| formula | symmetry | system | functional | remark | result |
|---|---|---|---|---|---|
| cubic Sc<sub>2</sub>O<sub>3</sub> | No. 206 | diffusion of interstitial Ti, path: the lowest for long-range travel, charge +2 | HSE | the supercell may bias an open shell's anisotropy; not checked against measurements | lowest slope of migration energy vs. tensile biaxial strain in the (001) plane among hop orientations -258 meV/%; dE_m/dε for in-plane biaxial strain, (001) plane (ε > 0 in tension, max. over orientations) 111 meV/%; min. dE_m/dε over orientations (uniaxial stress ∥ [110], tensile ε > 0) -204 meV/%; (∂E<sub>m</sub>/∂ε)_max over orientations, uniaxial stress along [110], tension positive 109 meV/% |
| HfSiO<sub>4</sub> | No. 141 | diffusion of interstitial vanadium, path: the lowest for long-range travel along one line, charge +2 | HSE | the supercell may bias an open shell's anisotropy; not checked against measurements | ∂E<sub>m</sub>/∂ε<sub>biax</sub> in the (001) plane, tensile strain positive -129 meV/%; min. dE_m/dε over orientations (uniaxial stress ∥ [100], tensile ε > 0) -66 meV/%; (∂E<sub>m</sub>/∂ε)_max over orientations, uniaxial stress along [100], tension positive -57 meV/% |
| CaF2 | Fm-3m | Cr migration by the interstitial mechanism, path: the lowest for long-range travel, charge +3 | r²SCAN | the supercell may bias an open shell's anisotropy; not checked against measurements | lowest slope of migration energy vs. tensile biaxial strain in the (001) plane among hop orientations -80 meV/%; dE_m/dε for in-plane biaxial strain, (001) plane (ε > 0 in tension, max. over orientations) 2 meV/%; min. dE_m/dε over orientations (uniaxial stress ∥ [110], tensile ε > 0) -96 meV/%; (∂E<sub>m</sub>/∂ε)_max over orientations, uniaxial stress along [110], tension positive 59 meV/% |
| sinoite (Si<sub>2</sub>N<sub>2</sub>O) | - | diffusion of interstitial Cu, path: the lowest for long-range travel along one line, charge 0 | r²SCAN | the supercell may bias an open shell's anisotropy; not checked against measurements | ∂E<sub>m</sub>/∂ε<sub>biax</sub> in the (001) plane, tensile strain positive -49 meV/%; dE_m/dε (uniaxial stress ∥ [100], tensile ε > 0) -15 meV/% |